We ran a fit to the RPA's screening (on r2SCAN's bands) on Au2 Ba1 Sn1 Te4 (space group I222) and found that its inverse range of the screening is 1.15 Å⁻¹.